Simulation summary

a-SiO2 with an OH site density of 4.1 sites/nm², bis(cyclopentadienyl)ruthenium adsorbed on a full inhibitor layer of bis(dimethylamino)dimethylsilane (bound by SiMe2(NMe2)2 + H* → SiC4H12N* + C2H7N; 2.1 per nm²), less one molecule per cell,, in-plane cell area 1.45 nm²
functional: transition-state theory on optB88-vdW//r2SCAN+rVV10
remark: not checked against measurements; one patch of a glass that a learned potential made; the reference layer relaxed to a lower form; the slab has a lower form; with estimated vibrations
molecular desorption activation energy from the local Arrhenius slope at 250 °C: 0.84 eV
common logarithm of k_des in s⁻¹ for the molecularly adsorbed species leaving intact at 150 °C: 6.2
common logarithm of k_des in s⁻¹ for the molecularly adsorbed species leaving intact at 250 °C: 8.2
common logarithm of k_des in s⁻¹ for the molecularly adsorbed species leaving intact at 350 °C: 9.5